Computed values

MgPd6Ga8(0001) in R-3, rhombohedral, 10.3 Å slab by rev-vdW-DF2 (remark: doubtful) -> average DOS within approximately ±0.2 eV of the Fermi level 0.330 states/eV per atom
Ti2Ge in I4/mmm, tetragonal by r2SCAN -> average DOS within approximately ±0.2 eV of the Fermi level 0.943 states/eV per atom
CaAgGe2(010) in Pnma, orthorhombic, 10.8 Å slab by r²SCAN+SOC -> average DOS within approximately ±0.2 eV of the Fermi level 0.367 states/eV per atom
BaGa in P6_3/mmc, hexagonal by HSE06 -> average DOS within approximately ±0.2 eV of the Fermi level 0.961 states/eV per atom
YAuSi in P63mc, (11-20) surface, 6.4 Å film by r²SCAN+D3(BJ)-ATM+SOC (remark: doubtful) -> average DOS within approximately ±0.2 eV of the Fermi level 0.479 states/eV per atom
TeSe(001) in P2_12_12_1, orthorhombic, 11.0 Å slab by LDA (remark: doubtful) -> average DOS within approximately ±0.2 eV of the Fermi level 0.282 states/eV per atom
Ta3WSe8 in Cm, monoclinic, sheet, 1-layer by rMGGAC -> average DOS within approximately ±0.2 eV of the Fermi level 0.421 states/eV per atom
YMn4Si2(100) in Cmmm, orthorhombic, 9.6 Å slab by HSE06 -> average DOS within approximately ±0.2 eV of the Fermi level 0.526 states/eV per atom
Y4AgZn(101) in P4/mmm, tetragonal, 10.2 Å slab by HSE06 -> average DOS within approximately ±0.2 eV of the Fermi level 0.983 states/eV per atom
Ti3Ru2Pt(101) in P4/mmm, tetragonal, 8.8 Å slab by HSE06 -> average DOS within approximately ±0.2 eV of the Fermi level 0.417 states/eV per atom
TaNb2Mo5 in I4/mmm, tetragonal by r2SCAN -> average DOS within approximately ±0.2 eV of the Fermi level 0.513 states/eV per atom
Nb5Cr4Fe in P4/mmm, (101) surface, 6.0 Å film by HSE06 -> average DOS within approximately ±0.2 eV of the Fermi level 0.572 states/eV per atom, degree of spin polarisation around E_F -12.11 %, highest spin magnetic moment among all atomic sites 3.853 Bohr magnetons
Ta2AuAl in P4mm, (110) surface, 6.0 Å film by HSEsol (remark: doubtful) -> average DOS within approximately ±0.2 eV of the Fermi level 0.488 states/eV per atom
Hf5VRu4(110) in P4/mmm, tetragonal, 4.5 Å slab by HSE06 (remark: not the ground state; doubtful) -> average DOS within approximately ±0.2 eV of the Fermi level 0.548 states/eV per atom
NiAl (nickel monoaluminide) in P3m1, trigonal, (11-20) slab, 4.1 Å slab by PBEsol -> average DOS within approximately ±0.2 eV of the Fermi level 0.930 states/eV per atom
Fe5Al4Si in P4/mmm, (101) surface, 5.5 Å film by PBEsol -> average DOS within approximately ±0.2 eV of the Fermi level 0.715 states/eV per atom, degree of spin polarisation around E_F -35.01 %, highest spin magnetic moment among all atomic sites 2.732 Bohr magnetons
PdAu, (100) film, approximately 9 Å in thickness, {0001}-oriented with respect to the parent hexagonal axes by LDA -> average DOS within approximately ±0.2 eV of the Fermi level 0.812 states/eV per atom
Hf2ZnIn, (110) film, t ≈ 8 Å, outermost In atoms replaced with Ga by v2-sregTM -> average DOS within approximately ±0.2 eV of the Fermi level 0.894 states/eV per atom
MoCo3 in Pmmn, orthorhombic by HSE12 -> average DOS within approximately ±0.2 eV of the Fermi level 0.186 states/eV per atom, degree of spin polarisation around E_F -2.55 %, highest spin magnetic moment among all atomic sites 2.054 Bohr magnetons
HfZrZn4, (100) film, approximately 8 Å in thickness, {11-20}-oriented with respect to the parent hexagonal axes by r2SCAN -> average DOS within approximately ±0.2 eV of the Fermi level 0.971 states/eV per atom
TiPdIn, (10-10) film, thickness: approx. 8 Å by LDA (remark: doubtful: the average over energy may be far from the value at the Fermi level itself, and can even change the other way) -> average DOS within approximately ±0.2 eV of the Fermi level 1.229 states/eV per atom
Al2PAs in R-3m, rhombohedral by SCAN+rVV10 -> average DOS within approximately ±0.2 eV of the Fermi level 0.282 states/eV per atom
Mn2Rh6B(111) in Fm-3m, cubic, 4.5 Å slab by r²SCAN+rVV10 -> average DOS within approximately ±0.2 eV of the Fermi level 1.222 states/eV per atom, degree of spin polarisation around E_F 5.50 %, highest spin magnetic moment among all atomic sites 4.271 Bohr magnetons
ZrWGe in Pnma, (100) surface, 14.0 Å film by HSEsol+SOC -> average DOS within approximately ±0.2 eV of the Fermi level 0.412 states/eV per atom